CsAlO2 (space group I41/amd) / LDA / E_f: -3.0 eV atom⁻¹
Co2TiSi2 (space group I4/mmm, no. 139) / MS2 (remark: doubtful: it includes the strain energy of another functional's geometry) / E_f: -0.5 eV atom⁻¹
Si2Sn (space group P4/nmm, no. 129) / r2SCAN / E_f: 0.3 eV atom⁻¹
HfNbSe4 (space group P2/m, no. 10) / r2SCAN (remark: doubtful: it includes the strain energy of another functional's geometry) / E_f: -1.2 eV atom⁻¹
ZrPtSSe3 (space group Pm, no. 6) / OFR2 (remark: doubtful: it includes the strain energy of another functional's geometry) / E_f: -0.9 eV atom⁻¹
Cs2Na2Mg4As3P (space group I4mm, no. 107) / MS2 (remark: doubtful: it includes the strain energy of another functional's geometry) / E_f: -0.7 eV atom⁻¹
PbTiS2Se2 (space group P3m1, no. 156) / rVV10 / E_f: -0.6 eV atom⁻¹
K2CuBi (space group Cmcm, no. 63) / PBEsol / E_f: -0.2 eV atom⁻¹
W4S6TeSe (space group Cm, no. 8) / vdW-DF-C09 / E_f: -1.0 eV atom⁻¹
Sc2PdGa3 (space group P3m1, no. 156) / r²SCAN+SOC / E_f: -0.8 eV atom⁻¹
CaGa3Al4 (space group P4/mmm, no. 123) / r2SCAN / E_f: -0.2 eV atom⁻¹
MgPt2Zn2Ga2 (space group R-3m, no. 166) / LDA (remark: doubtful: it includes the strain energy of another functional's geometry) / E_f: -0.5 eV atom⁻¹
HfTiZn4 (space group Pmmm) / SOGGA (remark: doubtful: it includes the strain energy of another functional's geometry) / E_f: -0.2 eV atom⁻¹
Hf2MoPd (space group Fm-3m, no. 225) / MS2 / E_f: -0.4 eV atom⁻¹
Ta2Ru (space group P4/mmm) / HSE06 (remark: doubtful: it includes the strain energy of another functional's geometry) / E_f: -0.4 eV atom⁻¹
AsPTe3 (space group Cm) / mBEEF (remark: doubtful: it includes the strain energy of another functional's geometry) / E_f: 0.1 eV atom⁻¹
LiMgInO3 (space group Imm2) / RPA@r²SCAN / E_f: -2.3 eV atom⁻¹
Sc2Si2Se7 (space group C2/m, no. 12) / r2SCAN / E_f: -0.9 eV atom⁻¹
Ag2CuAl4 (space group P4/mmm) / PET-MAD-S 1.6 (machine-learned potential) / E_f: 0.0 eV atom⁻¹
Rb2NaAgTiS4 (space group C222, no. 21) / PBEsol / E_f: -1.2 eV atom⁻¹
RuPt5 (space group C2/m, no. 12) / RPA@r²SCAN / E_f: 0.0 eV atom⁻¹
LaCu2BiO2Se2 (space group P4mm, no. 99) / MACE-MPA-0 (machine-learned potential) / E_f: -1.4 eV atom⁻¹
TiNb2Mo (space group Fm-3m) / HSE06 (remark: doubtful: it includes the strain energy of another functional's geometry) / E_f: 0.0 eV atom⁻¹
Mg2ScPd2 (space group C2/m, no. 12) / r²SCAN+SOC / E_f: -0.6 eV atom⁻¹
HfCuGa2 (space group P4/mmm, no. 123) / PBEsol / E_f: -0.4 eV atom⁻¹
Rb2SeCl4Br2 (space group I4/mmm, no. 139) / PBEsol+D3(BJ)-ATM / E_f: -1.3 eV atom⁻¹
Na7SbO6 (space group R3, no. 146) / r²SCAN+D3(BJ)-ATM / E_f: -1.6 eV atom⁻¹
TlSnBr3 (space group R3c) / vdW-DF-cx (remark: doubtful: it relaxed to a cell whose proportions differ from the given one's by over 8%) / E_f: -1.1 eV atom⁻¹
V2GaC (space group R3m, no. 160) / HSE06 (remark: doubtful: it includes the strain energy of another functional's geometry) / E_f: -0.6 eV atom⁻¹
MgNdPtGe2 (space group I-4m2, no. 119) / r2SCAN / E_f: -0.9 eV atom⁻¹
Zn5S4Te (space group R3m, no. 160) / r²SCAN+SOC / E_f: -0.9 eV atom⁻¹
Lu2HfN3 (space group P-3m1, no. 164) / HSE06 / E_f: -1.9 eV atom⁻¹